Simulation summary

| Crystal | Symmetry | Case | Method | Remark | Result |
|---|---|---|---|---|---|
| the reaction N(CH3)2* → CH3NCH2* + H* on Si-terminated Mo3Si(110) precovered with 8.9 C per nm² | - | 1.35 nm² cell | r2SCAN+rVV10//rev-vdW-DF2 | the same calculation in rev-vdW-DF2 missed its lab check on clean surfaces' barriers; the barrier may be too high, as the path starts above the reactants' lowest state; the surface itself rearranges; the layer rearranges into a higher form than its reference, and a lower one may exist; may include a further rebuilding of the surface | transition-state energy relative to that on the clean surface, both referenced to the gas phase -0.10 eV |
| InGaZnO4 | P2/m | Al on Ga's site next to interstitial O, Ga and Zn ordered in rows, charge -2, C1 symmetry, atom: the defect's Al, with 5 O as neighbours | r2SCAN | the structure may be metastable in r2SCAN | highest single-atom vibrational wavenumber with all other atoms frozen 558 1/cm; second-highest vibrational wavenumber from the single-atom partial Hessian (all other atoms frozen) 507 1/cm; Einstein wavenumber along the softest principal axis (all other atoms fixed) 369 1/cm |
| interstitial H atom close to the interface of HfO2/SiO2 with Si0.75Ge0.25(001) pseudomorphically strained to Si | - | 1.4 Å into amorphous SiO2 from interface 1, the upper Si0.75Ge0.25(001) face against SiO2, bonded to 2 Si at charge +1 and to 1 Si at charge -1 | HSE06 | one site in one model; shallow levels aren't counted; its rebonding leaves an atom further out short of a bond; its depth differs with its charge | equilibrium charge state with EF = E_VBM of Si0.75Ge0.25 1 e; q(EF = E_CBM), Si0.75Ge0.25 -1 e |
| Ir(CH2CCH2)(CO)3* → Ir(CO)3* + CH2CCH2* on CH3C-precovered Ir(111) (6.2 CH3C/nm²) | - | surface cell area 1.61 nm² | r2SCAN+rVV10//rev-vdW-DF2 | the same calculation in rev-vdW-DF2 missed its lab check on clean surfaces' barriers; the clean surface's cell may differ in width | transition-state energy relative to that on the clean surface, both referenced to the gas phase 1.43 eV |
| gas-phase dissociation SbH2(SMe)⁺ → SbH2 + SMe⁺ (rearranged) | - | - | ωB97M-V//ωB97X-D3(BJ) | not checked against measurements | E_diss at 0 K 1.66 eV |
| hydroxylated (1-102) face of α-Al2O3 with 4.1 singly coordinated and 4.1 multiply coordinated OH groups per nm² | - | band of the bend of OH bonded to Al (the lower in wavenumber of 2 such; one mode per cell) at the reacting site after the step O-H* + HfCl4 → O-HfCl3* + HCl, cell area 1.2 nm² | r2SCAN+rVV10 | not checked against measurements; the product may have lower forms | infrared intensity I⊥ (per cell, field perpendicular to the surface plane) 2.1 km/mol |
| amorphous In2O3 | - | O atom (bonded to 4 In; 2.50 Å from the defect) at interstitial H (charge -1; as H on metal; nearest metals In at 1.8 Å, In at 2.0 Å, In at 3.1 Å, In at 3.2 Å and In at 3.2 Å) | LAK on r2SCAN geometries | such values missed their lab check; a learned potential made the glass; usually not the lowest form at this charge | ¹⁷O quadrupolar coupling constant C_Q -1.78 MHz |
| Br–Si(100)(2×1) with one Si–Br bond per dimer atom | - | surface Si atom (bonded to 3 Si, and to C of the adsorbate; 2.0 Å below the adsorbate-free surface's top heavy atom) beside reacted AlMe3 (split into C2H6AlBr (with Br from the slab, with no bond to the surface) and CH3 (on Si)), adsorbed at an areal density of 0.85/nm² | r2SCAN+rVV10 | other products may be lower | lower end of the Si–Si bond-length range 2.36 angstrom; longest Si–Si bond 2.41 angstrom; Si(surface)-C(adsorbate) bond distance 1.88 angstrom |
| a Ge dangling bond (backed by two Ge and one O) with Sb in place of the Ge near the interface of HfO2 on Ge(001) | - | 0.3 Å into the Ge from interface 2, the lower (001) face of Ge against HfO2 | HISS | one site in one model; one charge is only metastable; includes a wider rearrangement of the stack; the same calculation in HSE06 missed its lab check | -1/-2 trap level above the germanium valence band edge 1.23 eV |
| aqueous Ge(SiH3)(OH)2-SiH3 + HF2⁻ reaction (Ge–Si cleavage, SiGe cluster model) | - | microsolvated by 6 extra waters, 1 mol/L etchant, associative route | r2SCAN-D4/SMD//B3LYP-D4 | this method missed its lab check; ωB97M-V's barriers for Ge and SiGe are far above those from measured etch rates | Gibbs free energy of activation ΔG‡ at 25 °C for the greatest climb from the reactants or any previously reached minimum 133.6 kJ/mol; base-10 logarithm of the per-bond Eyring rate in s⁻¹ at 25 °C and an etchant concentration of 1 mol L⁻¹ -10.6 |
| bare Ta(110) slab | - | surface Ta atom (bonded to 10 Ta, and to Cl of the adsorbate; level with the adsorbate-free surface's top heavy atom; one of 3 alike) beside reacted SiMe3Cl (split into C3H9Si (on Ta) and Cl (on Ta)), adsorbed at an areal density of 0.81/nm² | PBEsol ΔSCF on r2SCAN+rVV10 geometries | its lab check passed, but had no case like this; other products may be lower | binding energy of the Ta 4f7/2 photoemission line (zero at the Fermi level, calibrated using one measured line) 22.02 eV; Ta 4f7/2 relative binding energy (substrate line set to zero) 0.46 eV |
| cassiterite (stannic oxide) | - | sulfur at the oxygen position, charge +1, spin 1/2, about C2v symmetry, nucleus: O with 3 Sn at 2.06 to 2.08 Å, 2.98 Å from the atom with the most spin, mean of 4 alike | r2SCAN on HSE06 geometries | this charge is never the stable one | eQV_zz/h at the ¹⁷O nucleus 5.93 MHz; Voronoi spin population of the atom 0.038 electrons |